Calculated properties

## CdO (space group F-43m)
PBE+D3(BJ) results
incompressibility: 98 GPa
expt.: CdO (Fm-3m): bulk modulus 140 GPa

## tetragonal tin(II) fluoride, +2% equibiaxial strain in (001)
GGA-PBEsol results
static dielectric constant: 17.3

## InGa5As6 (space group R3)
SevenNet-0 (machine-learned potential) results
lowest zone-center optical phonon frequency (negative if imaginary): 59.12 cm⁻¹

## cubic AgAuMgSn (space group F-43m)
PET-MAD-S 1.6 (machine-learned potential) results
remark: without LO-TO splitting
highest optical phonon frequency at Γ: 175 cm⁻¹

## monoclinic Co3Mn2NiO6 (space group C2/m)
PBE+U results
atomic volume: 11.9 Å3/atom

## monoclinic ordered Hf0.8Ti0.2N (space group C2/m)
SCAN results
atomic volume: 11.1 Å3/atom

## InGaSSe (space group P-6m2), -1% uniaxial strain along [0001]
PBE+D3(BJ) results
lowest zone-center optical phonon frequency (negative if imaginary): 20.50 cm⁻¹

## trigonal MoSSe3Ta (space group P3m1)
rev-vdW-DF2 results
atomic volume: 20.6 Å3/atom

## lead(II) selenide, two-dimensional structure, biaxially strained in plane by -2%
HSE06 hybrid DFT results
ionisation energy: 4.35 eV

## AuCo4AlS8 (space group F-43m), at 4 GPa
PET-OMat-S+D3(BJ) (machine-learned potential) results
atomic volume: 15.2 Å3/atom

## NaBiSeTe (space group R3m)
GGA-PBEsol results
atomic volume: 29.5 Å3/atom

## monoclinic Ge2Ni2Pd3SiV (space group Pm)
revPBE results
DOS near EF (about ±0.2 eV): 0.624 states/eV per atom
near-EF spin polarization: -15.21 %
maximum site-projected spin moment: 1.303 Bohr magnetons

## rhombohedral ordered NiGe0.25Si0.75 (space group R3)
GGA-PBE results
DOS near EF (about ±0.2 eV): 0.358 states/eV per atom

## trigonal Al3In2N6Sc (space group P3m1)
MACE-MPA-0 (machine-learned potential) results
remark: without LO-TO splitting
highest optical phonon frequency at Γ: 782 cm⁻¹

## trigonal HfS2Se2Zr (space group P-3m1), ε_[1-100] = +2%, uniaxial
PBE+D3(BJ) results
remark: without LO-TO splitting
highest optical phonon frequency at Γ: 321 cm⁻¹

## hexagonal YAlO3 (space group P63/mmc)
GW (G0W0@PBE) results
calculated minimum direct band gap: 5.924 eV